Computed values

Within HSE06, diffusion of interstitial vanadium in 3C-silicon carbide (path: the lowest for long-range travel, charge +2) (remark: a change of spin could lower the barrier; a rival form or path lies close; not checked against measurements) is found to have a pressure derivative of the migration barrier, dE_m/dP of 2.3 Å³, a dE_m/dε for in-plane biaxial strain, (001) plane (ε > 0 in tension, min. over orientations) of -115 meV/%, a strain derivative of the migration barrier for biaxial strain in the (001) plane (tensile positive), maximum over orientations of 16 meV/%, a minimum strain derivative of the migration barrier over orientations, uniaxial stress along [110] (tensile strain positive) of -144 meV/% and a highest change in migration barrier per unit tensile strain over all orientations, uniaxial stress along [110] of 108 meV/%.